Computed values

| crystal | symmetry | system | functional | remark | result |
|---|---|---|---|---|---|
| Si | Fd-3m | Mn on Si's site at the Frank partial of interstitial type, Burgers vector 1/3⟨111⟩, line along ⟨110⟩, fault plane (111), core structure: 5/7 ring, with every atom fourfold, one defect per 15.4 Å of line | r²SCAN | this method missed its lab check | binding energy to the dislocation in charge state 0 (positive = attractive) 1.79 eV; binding energy to the dislocation in charge state -1 (positive = attractive) 1.94 eV |
| SiC | No. 186 | Nb_Si at the Si core of the basal-plane 30° Shockley partial dislocation, 4H polytype, Burgers vector 1/3⟨1-100⟩, line along ⟨11-20⟩, glide plane (0001), core structure: glide set, with its core atoms paired along the line, one defect per 12.3 Å of line | dielectric-dependent r2SCAN hybrid on r2SCAN geometries | the same calculation in r2SCAN missed its lab check in Si | binding energy to the dislocation in charge state +1 (positive = attractive) 0.78 eV |